First-principles data

We ran LAK on r2SCAN geometries on an O atom (bonded to 3 In and 1 Zn; 2.64 Å from the defect) at interstitial H (charge -1; as H on metal; nearest metals Ga at 1.6 Å, Zn at 2.0 Å, Ga at 2.6 Å, Zn at 3.1 Å and In at 3.2 Å) in InGaZnO4 in a low-density amorphous state at 5.53 g/cm³ (remark: such values missed their lab check; a learned potential made the glass; usually not the lowest form at this charge) and found that its NQCC C_Q for ¹⁷O is 2.40 MHz.